{"compound": "Rh₄SiP", "space_group": "No. 166", "system": "P-site As, 1 of 4 replaced", "method": "r2SCAN+D3(BJ)-ATM", "density of states within about 0.4 eV of the Fermi energy [states/eV per atom]": 0.505}
{"compound": "Cs2KNiF6", "space_group": "Fm-3m", "system": "Ba substituting for Cs, 1 in 8", "method": "DFT-PBEsol", "density of states within about 0.4 eV of the Fermi energy [states/eV per atom]": 0.362, "degree of spin polarisation around EF [%]": 52.74, "net magnetic moment of the simulation cell (spin only) [μB]": 5, "maximum site-projected spin moment [μB]": 1.001}
{"compound": "NpSi₂", "space_group": "No. 15", "method": "rVV10", "density of states within about 0.4 eV of the Fermi energy [states/eV per atom]": 1.459, "maximum site-projected spin moment [μB]": 3.303}
{"compound": "ZnIn₇", "space_group": "No. 225", "system": "Zn-site Mg, 1 of 4 replaced", "method": "DFT-PBEsol", "remark": "doubtful", "density of states within about 0.4 eV of the Fermi energy [states/eV per atom]": 0.530}
{"compound": "Ti₂VSi₂Ge", "space_group": "No. 65", "system": "neutral vacancy on the Si sublattice, supercell size: 36 atoms", "method": "DFT-HSE06", "density of states within about 0.4 eV of the Fermi energy [states/eV per atom]": 0.456}
{"compound": "MnPdNi₂", "space_group": "No. 123", "system": "neutral vacancy on the Mn sublattice, supercell size: 32 atoms", "method": "DFT-PBEsol", "density of states within about 0.4 eV of the Fermi energy [states/eV per atom]": 1.238, "degree of spin polarisation around EF [%]": 1.03, "net magnetic moment of the simulation cell (spin only) [μB]": 34.86, "maximum site-projected spin moment [μB]": 3.500}
{"compound": "La₂Al₂Ge", "space_group": "No. 63", "method": "DFT-r2SCAN", "density of states within about 0.4 eV of the Fermi energy [states/eV per atom]": 0.599}
{"compound": "SrRh₄Ga₆", "space_group": "No. 187", "system": "neutral vacancy on the Ga sublattice (4-fold site), supercell size: 33 atoms", "method": "DFT-HSE06", "density of states within about 0.4 eV of the Fermi energy [states/eV per atom]": 0.353}
{"compound": "Fe₇Ir", "space_group": "No. 139", "system": "neutral vacancy on the Fe sublattice (site 2 of 3), supercell size: 32 atoms", "method": "DFT-PBEsol", "density of states within about 0.4 eV of the Fermi energy [states/eV per atom]": 0.977, "degree of spin polarisation around EF [%]": 15.01, "net magnetic moment of the simulation cell (spin only) [μB]": 66.61, "maximum site-projected spin moment [μB]": 2.546}
{"compound": "NbAu₄", "space_group": "No. 87", "method": "WC", "remark": "doubtful: the average over energy may be far from the value at the Fermi level itself, and can even change the other way", "density of states within about 0.4 eV of the Fermi energy [states/eV per atom]": 0.771}
{"compound": "La₃Pd₅Si", "space_group": "No. 12", "system": "Pd-site Pt (12-fold site), 1 of 20 replaced", "method": "r2SCAN+SOC", "density of states within about 0.4 eV of the Fermi energy [states/eV per atom]": 0.484}
{"compound": "Ti₃VAl₂C₂", "space_group": "No. 164", "system": "Ti-site Ta (site 3 of 3), 16.7% Ta doping", "method": "DFT (LDA)", "density of states within about 0.4 eV of the Fermi energy [states/eV per atom]": 0.442}
{"compound": "Sr₂CuO₃", "space_group": "No. 71", "system": "O-site C (next to 2 Cu), 16.7% C doping", "method": "PBEsol+D3(BJ)", "density of states within about 0.4 eV of the Fermi energy [states/eV per atom]": 0.371}
{"compound": "Ir₃CuZn₄", "space_group": "No. 139", "system": "Zn-site Li, 12.5% Li doping", "method": "r2SCAN+SOC", "density of states within about 0.4 eV of the Fermi energy [states/eV per atom]": 0.489}
{"compound": "B2 PdAl", "space_group": "No. 221", "system": "Pd-site Ga, 25% Ga doping", "method": "MS-B86bl", "density of states within about 0.4 eV of the Fermi energy [states/eV per atom]": 0.267}
{"compound": "AgTlO₂", "space_group": "No. 166", "system": "Ag-site Au, 6.25% Au doping", "method": "AM05", "remark": "doubtful", "density of states within about 0.4 eV of the Fermi energy [states/eV per atom]": 0.301}